Simulation summary

We ran PET-MAD-S 1.6+D3(BJ) (machine-learned potential) on TlIrNbLi in No. 216 (remark: without LO-TO splitting) and found that its highest Γ-point phonon frequency is 356 1/cm.
We ran r2SCAN on wurtzite-derived beryllium silicon nitride (+1.6% biaxial strain in the (001) plane) (remark: without LO-TO splitting) and found that its highest Γ-point phonon frequency is 928 1/cm.
We ran SevenNet-0 (machine-learned potential) on TiHf3N3 in No. 160 (remark: without LO-TO splitting) and found that its highest Γ-point phonon frequency is 565 1/cm.
When D03 AlCu3 (+2% biaxial strain in the (111) plane, other dimensions held) is calculated with PBEsol (remark: without LO-TO splitting), the highest Γ-point phonon frequency is 292 1/cm.
When AuPtRhLu in No. 47 (on the lattice of ScRhPtAu) is calculated with r2SCAN (remark: without LO-TO splitting), the highest Γ-point phonon frequency is 195 1/cm.
We ran MACE-MPA-0 (machine-learned potential) on CuGaAl in P4/nmm (remark: without LO-TO splitting) and found that its highest Γ-point phonon frequency is 273 1/cm.
When AuAlSe2 in R-3m (on the lattice of AuAlS2) is calculated with r2SCAN (remark: without LO-TO splitting), the highest Γ-point phonon frequency is 448 1/cm.
We ran PBEsol on RbO3Br in No. 160 (remark: without LO-TO splitting) and found that its highest Γ-point phonon frequency is 772 1/cm.
When SnZnCo2 in No. 225 is calculated with PET-OMat-S (machine-learned potential) (remark: without LO-TO splitting), the highest Γ-point phonon frequency is 216 1/cm.
When distrontium cuprate (Sr2CuO3) in No. 71 (-1.2% biaxial strain in the (001) plane) is calculated with SevenNet-0 (machine-learned potential) (remark: without LO-TO splitting), the highest Γ-point phonon frequency is 505 1/cm.
We ran HSE06 on RhTiGe in No. 194 (remark: without LO-TO splitting) and found that its highest Γ-point phonon frequency is 323 1/cm.
When PS2 in No. 5 is calculated with rVV10 (remark: without LO-TO splitting), the highest Γ-point phonon frequency is 468 1/cm.
When AlYLaMg in No. 216 is calculated with PBEsol (remark: without LO-TO splitting), the highest Γ-point phonon frequency is 221 1/cm.
When CuInSrS3 in No. 63 is calculated with LDA (remark: without LO-TO splitting), the highest Γ-point phonon frequency is 290 1/cm.
When Fe3Al2Sn in P-3m1 is calculated with HSE06 (remark: without LO-TO splitting), the highest Γ-point phonon frequency is 294 1/cm.
We ran r2SCAN on Zn3MgO4 in No. 115 (on the lattice of CdZn3O4) (remark: without LO-TO splitting) and found that its highest Γ-point phonon frequency is 565 1/cm.